Calculated properties

At the transition-state theory on rev-vdW-DF2//r2SCAN+rVV10 level, Mo(CO)6 adsorbed on a full inhibitor layer of 1,2,4-triazole (bound by triazole + OH* → C2H2N3* + H2O; 2.7 per nm²) on amorphous Al2O3 surface with an OH density of 7.2 nm⁻² (surface cell area 1.11 nm², p = 10 Pa) (remark: not checked against measurements; one patch of a glass that a learned potential made; the slab has a lower form; with estimated vibrations) shows a log10 of the fractional coverage of physisorbed or chemisorbed intact molecules in equilibrium with the gas at 250 °C, not counting reactions of -7.2. At the PBEsol (partly with r2SCAN force constants) + T-matrix and Boltzmann transport level, Sn-site Pt (PtSn) in cassiterite (O2Sn) (neutral charge state, isotropic average) (remark: the same calculation in r2SCAN missed its lab check) shows a defect concentration giving ΔκL/κL,0 = −10% at room temperature of 8.5e+19 per cm³. According to LAK + Landauer transport, the Σ3 (111)[1-10] symmetric tilt grain boundary in CsCl-type RuAl (remark: the same calculation in r2SCAN missed its lab check on pure metals' clean boundaries) has a resistance-area product of 1.53 fΩ m², an average probability of electron reflection of 67.9 % and a Landauer–Büttiker conductance per unit area of 0.4441 ×10¹⁵ S/m². According to r2SCAN, a Zn atom (neighbours O at 1.90, 1.91 and 1.99 Å; nearest metal Zn at 2.94 Å; 2.82 Å from the defect) at interstitial H (charge +1; as a hydroxyl; nearest metals Zn at 2.4 Å, Ga at 2.6 Å, Ga at 2.6 Å, Zn at 2.8 Å and Zn at 2.8 Å) in amorphous Ga-Zn oxide (Ga:Zn = 5:1) (remark: such values missed their lab check; a learned potential made the glass) has a C_Q(⁶⁷Zn) of 45.7 MHz and an asymmetry ηQ of the quadrupole coupling tensor of 0.08. According to HSE06 on r2SCAN+rVV10 geometries, Be in place of Al at the 180° domain wall on (21-30) in wurtzite AlN (an IDB* with a kink every 2½ cells, whose step moves those kinks, charge -1, one defect per 82 Å² of wall) (remark: not checked against measurements) has a ΔE‡ for motion of the undefected domain wall, same area of wall of 1.011 eV. According to rev-vdW-DF2, the decomposition of adsorbed Ti(CH3CH(CH2)CH3)I3 to adsorbed Ti(CH3C(CH2)CH3)I3 and an adsorbed hydrogen atom on the aluminum-terminated (110) surface of Al3Ti (remark: this method missed its lab check; further bonds break past the saddle) has an activation energy (Ea) relative to the adsorbed reactant state of 1.17 eV. At the HSE06 level, Al on Si's site next to interstitial H in 4H-SiC (space group P63mc) (4H polytype, charge -1, spin 1/2, on the quasi-cubic site of Si, about Cs symmetry, nucleus: H with 3 Si at 1.94 to 2.02 Å and 3 C at 2.06 to 2.12 Å, part of the defect and with the most spin) (remark: this charge is never the stable one) shows a smallest-magnitude principal value of the ¹H hyperfine tensor of 1033 MHz, a ¹H principal hyperfine coupling constant (intermediate in magnitude) of 1034 MHz and a strongest principal component of the ¹H hyperfine interaction of 1036 MHz. At the r2SCAN (VASP) level, Ti substituting for Ge at an intrinsic stacking fault (ISF) on (111) in Ge (space group Fd-3m, no. 227) (charge state 0) shows a relaxation volume at a bulk-like site far from the fault plane of 7.1 Å3. At the harmonic transition-state theory on optB88-vdW//rev-vdW-DF2 level, the reaction MoCl5* + SiI3* → MoCl4* + SiClI3* on Si-terminated Mo3Si(110) (remark: the same calculation in rev-vdW-DF2 missed its lab check on barriers) shows a 200 °C forward rate constant per site at unit coverages, log10(k/s⁻¹) of 4.9, a 300 °C forward rate constant per site at unit coverages, log10(k/s⁻¹) of 6.2, a 400 °C forward rate constant per site at unit coverages, log10(k/s⁻¹) of 7.2 and a log10 of the reverse rate constant in s⁻¹ at 300 °C, per site at unit coverages of 4.2. According to ωB97X-D3(BJ), gaseous ReMe (name: methylrhenium) has a rhenium–carbon distance of 2.042 Å. According to HSE06-D3(BJ)//r2SCAN+rVV10 with a CCSD(T) cluster correction, the etch step (*Si)(*SiH)2SiH + HBr(g) → (*Si)(*SiH)2SiBr + H2(g) (HBr replacing H) on Si(110), with one H on each top Si atom (1.25 nm² cell) (remark: r2SCAN+rVV10 missed its lab check on barriers; includes a rearrangement after desorption) has an overall activation barrier including desorption (largest uphill energy difference from any state to a later one) of 1.48 eV. At the r2SCAN+rVV10 level, the reaction O-H* + Hf(NMe2)4 → O-Hf(NMe2)3* + HNMe2 (first ligand exchange) on hydroxylated monoclinic HfO2(001), with 7.6 bridging OH per nm² (1.06 nm² cell) (remark: this method missed its lab check on barriers; a barrierless path may exist; a lower path may exist) shows an overall barrier height, largest energy difference between any state and a later, higher one, counting desorption of 0.30 eV.